Simulation summary

Q: What does HSE06 ΔSCF on r2SCAN+rVV10 geometries give for an O atom (in Cl3H2Hf2O3; bonded to H and Hf; accepting an H bond from O) of the adsorbed product of the step Hf-O-H* + HfCl4 → Hf-O-HfCl3* + HCl (earlier: HfCl4 binds at O-H and loses Cl as HCl, then H2O replaces the grafted group's Cl with OH, releasing HCl (three times)) on low-cristobalite SiO2 (101) facet terminated by single silanols at 4.9/nm² (coverage 0.61 per nm²) (remark: its lab check passed, but had no case like this; the product may have lower forms)?
A: The O 1s core-electron binding energy (CEBE) from the adsorbate-free substrate's vacuum level on a scale anchored to one measured line is 538.16 eV and the O 1s binding energy shift relative to the substrate peak is 0.21 eV.